* amorphous InGaZnO4 of low density (5.24 g/cm³), O atom (bonded to 2 Ga and 1 Zn; 3.06 Å from the defect) at interstitial H (charge -1; as a hydroxyl; nearest metals Zn at 2.4 Å, In at 2.7 Å, Zn at 2.8 Å, In at 2.9 Å and In at 2.9 Å): LAK on r2SCAN geometries (remark: such values missed their lab check; a learned potential made the glass; it may ionize in a larger cell; metals trap two of the electrons, and in HSE06 such forms are almost never as stable as charge +1; the sign means little, as η is near 1) ¹⁷O quadrupole coupling constant (C_Q) 5.32 MHz